crystal, system, method, remark, Arrhenius activation energy for reaction from the adsorbed state (250 °C) [eV], "log10 of the first-order rate constant for reaction of the adsorbed species, in s⁻¹, at 250 °C", log10(k_−1/s⁻¹) for the reverse step at 250 °C, log10 of the reactive uptake coefficient at 250 °C
amorphous SiO2 surface bearing 4.1 OH groups per nm², "reaction O-H* + Ru(EtCp)2 → O-Ru(EtCp)* + EtCpH (Ru(EtCp)2 = bis(ethylcyclopentadienyl)ruthenium) at a full inhibitor layer of (dimethylamino)trimethylsilane (bound by SiMe3(NMe2) + H* → SiC3H9* + C2H7N; 2.8 per nm²), A = 1.45 nm², P = 10 Pa", transition-state theory on rev-vdW-DF2//r2SCAN+rVV10, not checked against measurements; a higher saddle may lie on the way; an unconfirmed saddle; one patch of a glass that a learned potential made; the slab has a lower form; with estimated vibrations, 4.23, -29.6, 5.8, -43.6